Simulation summary

rock salt-type GaN:Zn,Nb (25% Zn, 12.5% Nb, relative to all cations), fully relaxed, single Ga₃₀Zn₁₂Nb₆N₄₈ SQS by r²SCAN+rVV10 (remark: this method missed its lab check) => energy referenced to the wurtzite polymorph 582.3 meV per formula unit